{"compound": "a-FeSi2", "system": "melt-quenched, begun with parallel moments", "method": "r2SCAN on PBEsol geometries", "remark": "this functional tends to overestimate metals' moments; a learned potential made the glass", "density of states at the Fermi level [states/(eV atom)]": 0.23, "energy above the P4/mmm crystal [eV/atom]": 0.243}
{"compound": "Nb", "space_group": "Im-3m, no. 229", "system": "freestanding 1.41-nm-thick (110)-oriented thin film, 6-atomic-layer-thick film", "method": "DFT-r2SCAN", "density of states at the Fermi level [states/(eV atom)]": 1.26}
{"compound": "amorphous Rh35Si65", "system": "melt-quenched", "method": "LDA on PBEsol geometries", "remark": "a learned potential made the glass", "density of states at the Fermi level [states/(eV atom)]": 0.32}
{"compound": "RuAl", "space_group": "Pm-3m", "system": "randomly placed Al vacancies, 6.1 per 100 lattice sites, or 12% of the Al sites", "method": "LDA on PBEsol geometries", "remark": "run without spin, though such a defect may be magnetic", "density of states at the Fermi level [states/(eV atom)]": 0.87}
{"compound": "Au", "space_group": "Fm-3m", "system": "free-standing 1.75 nm thick (110) film, 12 atomic layers", "method": "RPBE on rescaled r2SCAN geometries", "density of states at the Fermi level [states/(eV atom)]": 0.325}
{"compound": "Ru", "space_group": "P63/mmc, no. 194", "system": "freestanding 2.99-nm-thick (0001)-oriented thin film, slab of 14 atomic layers, ordered N adlayer (7.9 atoms/nm²) on the top surface", "method": "RPBE on rescaled r2SCAN geometries", "density of states at the Fermi level (per atom of the conductor) [states/(eV atom)]": 0.970}
{"compound": "Os", "space_group": "P63/mmc, no. 194", "system": "freestanding 0.43-nm-thick (0001)-oriented thin film, 2-atomic-layer-thick film", "method": "PBEsol + non-self-consistent spin-orbit coupling on rescaled r2SCAN geometries", "density of states at the Fermi level [states/(eV atom)]": 1.05}
{"compound": "WSi2", "space_group": "I4/mmm", "system": "randomly placed interstitial O atoms, 3.2 per 100 lattice sites", "method": "DFT-PBEsol", "density of states at the Fermi level [states/(eV atom)]": 0.10}
{"compound": "Ta", "space_group": "Im-3m, no. 229", "system": "isolated [100] wire in vacuum, 0.79 nm in diameter,, 9 atoms/cell", "method": "RPBE on rescaled r2SCAN geometries", "remark": "functionals differ widely on its moments; its moments gain little, and may vanish with more k-points", "density of states at the Fermi level [states/(eV atom)]": 1.62}
{"compound": "W2N", "space_group": "I41/amd, no. 141", "system": "oxygen atoms randomly occupying nitrogen lattice sites, c = 3.1/100 per lattice site, or 9% relative to N sites only", "method": "LDA on PBEsol geometries", "density of states at the Fermi level [states/(eV atom)]": 0.57}
{"compound": "Rh", "space_group": "Fm-3m, no. 225", "system": "isolated [100] wire in vacuum, 1.21 nm in diameter,, 32 atoms/cell", "method": "PBEsol on rescaled r2SCAN geometries", "remark": "functionals differ widely on its moments", "density of states at the Fermi level [states/(eV atom)]": 1.36}
{"compound": "AlIr", "space_group": "Pm-3m, no. 221", "system": "copper atoms randomly occupying aluminum lattice sites, c = 2.8/100 per lattice site, or 6% relative to Al sites only", "method": "r2SCAN on PBEsol geometries", "density of states at the Fermi level [states/(eV atom)]": 0.15}
{"compound": "AlCo", "space_group": "Pm-3m, no. 221", "system": "freestanding 1.87-nm-thick (111)-oriented thin film, atomic layers: 23, termination: Al on both faces", "method": "DFT-PBEsol", "density of states at the Fermi level [states/(eV atom)]": 0.378}
{"compound": "MoSi2", "space_group": "I4/mmm, no. 139", "system": "freestanding 3.13-nm-thick (001)-oriented thin film, atomic layers: 24, termination: Si on Mo (both surfaces), as-cut outer layer spacing: 1.29 Å", "method": "PBEsol on rescaled r2SCAN geometries", "density of states at the Fermi level [states/(eV atom)]": 0.173}
{"compound": "AlNi", "space_group": "Pm-3m, no. 221", "system": "freestanding 1.21-nm-thick (110)-oriented thin film, slab of 6 atomic layers, ordered F adlayer (8.6 atoms/nm²) on the top surface", "method": "DFT-r2SCAN", "density of states at the Fermi level (per atom of the conductor) [states/(eV atom)]": 0.509}
{"compound": "ScAl3", "space_group": "Pm-3m, no. 221", "system": "freestanding 0.72-nm-thick (110)-oriented thin film, ordered array of 4.2 nitrogen adatoms per nm² on the upper face of 5 atomic layers ending in aluminum on both sides", "method": "RPBE on rescaled r2SCAN geometries", "density of states at the Fermi level (per atom of the conductor) [states/(eV atom)]": 0.651}
{"compound": "RhSi", "space_group": "Pnma, no. 62", "system": "randomly distributed Si vacancies, c = 3.0/100 per lattice site, or 6% relative to Si sites only", "method": "LDA on PBEsol geometries", "density of states at the Fermi level [states/(eV atom)]": 0.38}
{"compound": "NiSi", "space_group": "Pnma, no. 62", "system": "randomly located nitrogen interstitial defects (N_i), concentration of 12.0 per 100 host sites", "method": "DFT-PBEsol", "remark": "a cell changed shape, which a film might not allow", "density of states at the Fermi level [states/(eV atom)]": 0.34}
{"compound": "AlRe2", "space_group": "I4/mmm, no. 139", "system": "randomly distributed Al vacancies, c = 6.2/100 per lattice site, or 19% relative to Al sites only", "method": "DFT-PBEsol", "remark": "a cell changed shape, which a film might not allow", "density of states at the Fermi level [states/(eV atom)]": 0.46}
{"compound": "a-Mo72N18O10", "system": "quenched from the melt", "method": "DFT-PBEsol", "remark": "a learned potential made the glass", "density of states at the Fermi level [states/(eV atom)]": 0.62}
{"compound": "Mo3Al", "space_group": "Pm-3n", "system": "randomly placed Mo vacancies, 12.0 per 100 lattice sites, or 16% of the Mo sites", "method": "LDA on PBEsol geometries", "density of states at the Fermi level [states/(eV atom)]": 0.68}
{"compound": "Co", "space_group": "P63/mmc", "system": "randomly placed P atoms on Co sites, 3.1 per 100 lattice sites, begun with parallel moments", "method": "DFT-PBEsol", "density of states at the Fermi level [states/(eV atom)]": 0.86}
{"compound": "TiSi2", "space_group": "Fddd, no. 70", "system": "isolated [010] wire in vacuum, 0.57 nm in diameter,, crystal axes a, b, c in increasing length, each repeating unit containing 15 atoms as Ti5Si10", "method": "RPBE on rescaled r2SCAN geometries", "remark": "partly reconstructed from the ideal cut", "density of states at the Fermi level (broadened, with the Fermi level inside its gap) [states/(eV atom)]": 0.0154}
{"compound": "Al", "space_group": "Fm-3m, no. 225", "system": "freestanding 0.4-nm-thick (100)-oriented thin film, 2-atomic-layer-thick film", "method": "PBEsol on rescaled r2SCAN geometries", "density of states at the Fermi level [states/(eV atom)]": 0.514}